Computed values

Compound, Space group, Functional, Remark, Result
silver gold sulfide Ag3AuS2, Ibam, PET-OMAD-S (machine-learned potential), doubtful: it relaxed to a cell whose proportions differ from the given one's by over 8%, shear modulus (VRH average) 5.40 GPa; VRH Young's modulus 15.67 GPa; Voigt-Reuss-Hill Poisson ratio ν_VRH 0.451; polycrystalline longitudinal sound velocity 2.637 km s⁻¹; aggregate shear-wave velocity VS 0.786 km s⁻¹; θD^el 100.8 K
Ag5Al2 intermetallic, R-3m, MACE-MPA-0 (machine-learned potential), -, shear modulus (VRH average) 25.26 GPa; VRH Young's modulus 68.35 GPa; C11 110.0 GPa; C12 63.79 GPa; C13 52.63 GPa; C33 141.2 GPa
Rb2H2Te, C2/c, PBEsol, -, shear modulus (VRH average) 4.28 GPa; VRH Young's modulus 11.55 GPa; Voigt-Reuss-Hill Poisson ratio ν_VRH 0.350; polycrystalline longitudinal sound velocity 2.351 km s⁻¹; aggregate shear-wave velocity VS 1.130 km s⁻¹
ordered Ag2Te0.5Se2.5, I4/m, PET-OMat-S (machine-learned potential), -, shear modulus (VRH average) 19.81 GPa; VRH Young's modulus 53.46 GPa; C11 82.72 GPa; C12 41.89 GPa; C13 41.76 GPa; C33 125.3 GPa